Formula & Space group & System & Method & Result \\
\hline
orthorhombic MnCoPtPd & Pmm2, orthorhombic & - & DFT-PBE & calculated Eg 0.0 eV \\
cubic Cr2CoGa & Fm-3m, cubic & at 3 GPa & DFT-PBE & calculated Eg 0.0 eV \\
PaN & Fm-3m & - & DFT-PBEsol & formation energy -1.8 eV/atom \\
PbZrO3 & P4mm & - & DFT (LDA) & direction-averaged hole mass mh (harmonic mean) 0.571 mₑ \\